rutile-phase TiO2 containing 1 Al and 1 Ta in place of Ti atoms per 8 formula units, most stable structure found, monoclinic Cm, (110) film epitaxially constrained to IrO2 by r2SCAN+rVV10 (remark: not checked against measurements; for one orientation of the dopants) -> share of O in the valence band edge 1, share of Ti in the conduction band edge 0.90, share of O in the conduction band edge 0.06
a (110) superlattice of rock-salt MgO and BeO, 2 and 2 cation planes in turn, stress-free, space group P1 by r2SCAN+rVV10 (remark: not checked against measurements; the rock-salt cell is probably only metastable) -> share of O in the valence band edge 0.97, share of O in the conduction band edge 0.54, share of Be in the conduction band edge 0.23, share of Mg in the conduction band edge 0.23
rock-salt MgO with 1 Be for Mg in 16 formula units, (111) film clamped to the lattice of TiN, space group Cm by r2SCAN+rVV10 (remark: not checked against measurements) -> share of O in the valence band edge 0.98, share of O in the conduction band edge 0.50, share of Mg in the conduction band edge 0.44, share of Be in the conduction band edge 0.06
anatase TiO2:Zr (1 Zr_Ti per 8 f.u.), pseudomorphic (101) layer, equibiaxial strain 0%, crystal symmetry P-42m by r2SCAN+rVV10 (remark: not checked against measurements) -> share of O in the valence band edge 0.97, share of Ti in the conduction band edge 0.97
rutile-phase TiO2 with 1 substitutional Sn on the Ti sublattice per 8-formula-unit supercell, epitaxial (001) film, +2% in-plane biaxial strain, P1 symmetry by r2SCAN+rVV10 (remark: not checked against measurements) -> share of O in the valence band edge 0.97, share of Ti in the conduction band edge 0.92, share of O in the conduction band edge 0.06
Ruddlesden-Popper Sr4Ti3O10, (001) film clamped to the lattice of SrMoO3, space group Aea2 by r2SCAN+rVV10 (remark: not checked against measurements; its symmetry isn't settled) -> share of O in the valence band edge 0.99, share of Ti in the conduction band edge 0.91, share of O in the conduction band edge 0.05
perovskite BaTiO3 with 1 Ba for Ti and 1 O vacancy in 8 formula units, lowest arrangement found, stress-free, space group Cm by r2SCAN+rVV10 (remark: not checked against measurements) -> share of O in the valence band edge 0.99, share of Ti in the conduction band edge 0.95
a (100) superlattice of anatase TiO2 and ZrO2, 2 and 1 cation planes in turn, stress-free, space group C2/m by r2SCAN+rVV10 (remark: not checked against measurements) -> share of O in the valence band edge 0.98, share of Ti in the conduction band edge 0.93
PbTiO3 in its perovskite form, (001) film at +3% biaxial strain, space group Pmc21 by r2SCAN+rVV10 (remark: not checked against measurements; functionals give different space groups) -> share of O in the valence band edge 0.65, share of Pb in the valence band edge 0.34, share of Ti in the conduction band edge 0.91, share of O in the conduction band edge 0.09
Ruddlesden-Popper form of Ca3Ti2O7, stress-free, space group Cmc21 by r2SCAN+rVV10 (remark: not checked against measurements) -> share of O in the valence band edge 0.96, share of Ti in the conduction band edge 0.94
SrTiO3 in its perovskite form, stress-free, space group Cc by r2SCAN+rVV10 (remark: not checked against measurements; its symmetry isn't settled) -> share of O in the valence band edge 0.98, share of Ti in the conduction band edge 0.93
perovskite SrTiO3 with 3 Sr replaced by Ba in a supercell of 4 formula units, lowest arrangement found, (001) film at +2% biaxial strain, space group Pmm2 by r2SCAN+rVV10 (remark: not checked against measurements; for one orientation of the dopants) -> share of O in the valence band edge 0.99, share of Ti in the conduction band edge 0.91, share of O in the conduction band edge 0.07
perovskite SrTiO3 with 1 Ga for Ti and 1 interstitial H in 4 formula units, lowest arrangement found, stress-free, space group Pm by r2SCAN+rVV10 (remark: not checked against measurements) -> share of O in the valence band edge 0.98, share of Ti in the conduction band edge 0.93
perovskite SrTiO3 with 1 Sr replaced by Ba in a supercell of 4 formula units, (001) film at +3% biaxial strain, space group Pmm2 by r2SCAN+rVV10 (remark: not checked against measurements; for one orientation of the dopants; its symmetry isn't settled) -> share of O in the valence band edge 0.99, share of Ti in the conduction band edge 0.91, share of O in the conduction band edge 0.07
Ruddlesden-Popper Sr4Ti3O10 with 2 Al for Ti and 1 O vacancy in 2 formula units, lowest arrangement found, stress-free, space group Amm2 by r2SCAN+rVV10 (remark: not checked against measurements) -> share of O in the valence band edge 0.98, share of Ti in the conduction band edge 0.95
SrTiO3–SrZrO3 perovskite superlattice with (111) orientation, fully relaxed P21/c cell, repeat of 1 + 3 cation layers by r2SCAN+rVV10 (remark: not checked against measurements) -> share of O in the valence band edge 0.96, share of Ti in the conduction band edge 0.70, share of Zr in the conduction band edge 0.20, share of O in the conduction band edge 0.06
BaZrO3 in its perovskite form, pseudomorphic (001) layer, equibiaxial strain 0%, crystal symmetry I4/mcm by r2SCAN+rVV10 (remark: not checked against measurements; its symmetry isn't settled) -> share of O in the valence band edge 0.99, share of Zr in the conduction band edge 0.89, share of Ba in the conduction band edge 0.07
Ruddlesden-Popper form of Sr2ZrO4, pseudomorphic (001) layer, equibiaxial strain 0%, crystal symmetry P42/ncm by r2SCAN+rVV10 (remark: not checked against measurements) -> share of O in the valence band edge 0.94, share of Sr in the valence band edge 0.05, share of Zr in the conduction band edge 0.83, share of Sr in the conduction band edge 0.14
perovskite SrTiO3 with 1 Mg_Ti and 2 Ta_Ti substitutions in 8 formula units, lowest in energy of the arrangements tried, cell shape and volume relaxed, space group P1 by r2SCAN+rVV10 (remark: not checked against measurements; its symmetry isn't settled) -> share of O in the valence band edge 0.96, share of Ti in the conduction band edge 0.95
Ruddlesden-Popper Sr2TiO4 with 2 La for Sr and 2 Na for Sr in 4 formula units, lowest arrangement found, stress-free, space group Cmm2 by r2SCAN+rVV10 (remark: not checked against measurements) -> share of O in the valence band edge 0.93, share of Ti in the conduction band edge 0.95
a (100) superlattice of rutile TiO2 and HfO2, 2 and 1 cation planes in turn, stress-free, space group Pnn2 by r2SCAN+rVV10 (remark: not checked against measurements; the rutile cell can't hold a distortion that may lower it) -> share of O in the valence band edge 0.99, share of Ti in the conduction band edge 0.91, share of Hf in the conduction band edge 0.05, share of O in the conduction band edge 0.05
rutile-type TiO2 with 1 Sc on the Ti sublattice and 1 F on the O sublattice per 16-formula-unit cell, lowest-energy configuration found, relaxed to zero stress, space group Cm by r2SCAN+rVV10 (remark: not checked against measurements) -> share of O in the valence band edge 0.97, share of Ti in the conduction band edge 0.96
rutile-phase TiO2 containing 1 Al and 1 P in place of Ti atoms per 8 formula units, lowest in energy of the arrangements tried, cell shape and volume relaxed, space group P1 by r2SCAN+rVV10 (remark: not checked against measurements) -> share of O in the valence band edge 0.96, share of Ti in the conduction band edge 0.92, share of O in the conduction band edge 0.07
perovskite SrHfO3 with 1 Mg_Hf and 2 Ta_Hf substitutions in 8 formula units, lowest-energy arrangement identified, zero stress, space group P-1 by r2SCAN+rVV10 (remark: not checked against measurements) -> share of O in the valence band edge 0.94, share of Ta in the conduction band edge 0.52, share of Hf in the conduction band edge 0.32, share of O in the conduction band edge 0.11, share of Sr in the conduction band edge 0.05
rutile-phase TiO2 with 1 substitutional Ge on the Ti sublattice per 8-formula-unit supercell, epitaxial (110) film fully strained on IrO2, monoclinic Cm phase by r2SCAN+rVV10 (remark: not checked against measurements; for one orientation of the dopants) -> share of O in the valence band edge 1, share of Ti in the conduction band edge 0.84, share of O in the conduction band edge 0.09, share of Ge in the conduction band edge 0.07
rutile-structured TiO2 with 1 aluminum substituted for titanium and 1 interstitially incorporated hydrogen per 8 formula units, (110) epilayer, -2% biaxial strain, most stable atomic arrangement identified, sp. gr. P1 by r2SCAN+rVV10 (remark: not checked against measurements) -> share of O in the valence band edge 0.96, share of Ti in the conduction band edge 0.92, share of O in the conduction band edge 0.08
Ruddlesden-Popper Sr2TiO4 with 1 Ba for Sr in 4 formula units, stress-free, space group P4mm by r2SCAN+rVV10 (remark: not checked against measurements) -> share of O in the valence band edge 0.95, share of Ti in the conduction band edge 0.95
anatase TiO2:Hf (1 Hf_Ti per 8 f.u.), epitaxial (101) film, +2% in-plane biaxial strain, P1 symmetry by r2SCAN+rVV10 (remark: not checked against measurements) -> share of O in the valence band edge 0.96, share of Ti in the conduction band edge 0.97
rutile TiO2, (101) film strained 50% of the way to the lattice of MoO2, space group P1 by r2SCAN+rVV10 (remark: not checked against measurements; its symmetry isn't settled) -> share of O in the valence band edge 0.95, share of Ti in the valence band edge 0.05, share of Ti in the conduction band edge 0.96
rutile (001) TiO2/GeO2 SL, fully relaxed P-421m cell, repeat of 2 + 2 cation layers by r2SCAN+rVV10 (remark: not checked against measurements) -> share of O in the valence band edge 0.99, share of Ti in the conduction band edge 0.85, share of Ge in the conduction band edge 0.09, share of O in the conduction band edge 0.05
BaTiO3 (perovskite, 8 f.u. cell, 1 Al in place of Ti, 1 F in place of O), lowest-energy configuration found, relaxed to zero stress, space group Cm by r2SCAN+rVV10 (remark: not checked against measurements) -> share of O in the valence band edge 0.99, share of Ti in the conduction band edge 0.93, share of O in the conduction band edge 0.06
SrTiO3–BaZrO3 perovskite superlattice with (001) orientation, cation planes per layer: 3/1, stress: zero, SG Pc by r2SCAN+rVV10 (remark: not checked against measurements) -> share of O in the valence band edge 0.98, share of Ti in the conduction band edge 0.88, share of O in the conduction band edge 0.10